Computed values

| formula | system | functional | remark | 0 K thermochemical threshold energy [eV] |
|---|---|---|---|---|
| gas-phase dissociative ionization e⁻ + GaCl2(SMe) → GaCl2 + SMe⁺ (rearranged) + 2 e⁻ | - | r2SCAN-D4//ωB97X-D3(BJ) | not checked against measurements | 11.14 |
| the gas-phase ion-pair formation e⁻ + WCp(NO) → WCp⁺ + NO⁻ + e⁻ | - | CCSD(T)//ωB97X-D3(BJ) | not checked against measurements; some of this molecule's thresholds have a large triples correction; a ground state's spin is unsure | 10.12 |
| gas-phase dissociative ionization e⁻ + CoCp(CO)(py) → CoCp(CO)⁺ + pyridine + 2 e⁻ | py: pyridine | PBE0-D3(BJ)//ωB97X-D3(BJ) | not checked against measurements; a ground state's spin is unsure | 7.89 |
| Pt(OH)(acac) + e⁻ → Pt(OH) + acac⁻ (gas-phase DEA) | acac: acetylacetonato | PBE0-D3(BJ)//ωB97X-D3(BJ) | not checked against measurements | 0.78 |